trigonal RuTiCN (P-3m1); r2SCAN-L; N(E) within ~0.2 eV of EF: 0.674 states/eV per atom
tetragonal ordered Mg0.8Hg0.2O (I4/m); LAK; conduction-band effective mass: 0.32 m_e
tetragonal LaAgMo2O8 (silver lanthanum molybdate) (I-4), at 5 GPa; PBEsol; volume per atom: 12.9 Å³ per atom
Pb2Sn2Se2TeS (Cm); PBEsol (remark: doubtful: the gap is so narrow that the bands may be crossed or inverted); calculated band gap: 0.10 eV
cubic AgPtTi6 (Pm-3); WC; calculated band gap: 0.00 eV
orthorhombic Pb2Sb2O7 (lead antimonate) (Imma); r²SCAN; mh* (harmonic average over directions): 1.612 m_e
Pt3Au6ZnHg2 (Cmm2), -2% biaxial strain in the (100) plane; PBEsol (remark: doubtful); strain energy: 4.949 meV/atom
trigonal ordered CdSe0.5S0.5 (P3m1), 1 + 1 superlattice; r²SCAN; frequency of the highest optical mode at Γ in the computed cell: 260.7 cm⁻¹
LaAg4Al2 (I4/mmm); rMS-RPBEl; N(E) within ~0.2 eV of EF: 0.406 states/eV per atom
hexagonal Ag3Ti (P63/mmc); PBEsol+DMFT; maximum long-time d-shell magnetic moment in the paramagnetic phase: 0.878 Bohr magnetons; largest instantaneous d-shell moment m_inst: 1.859 Bohr magnetons; mass enhancement factor: 1.674
stannite copper manganese tin selenide (I-42m); optB88-vdW; magnetic moment: 0.61 μB per atom
monoclinic CdNaClBr2 (P21/m); MACE-MPA-0 (machine-learned potential); E_form: -1.36 eV/atom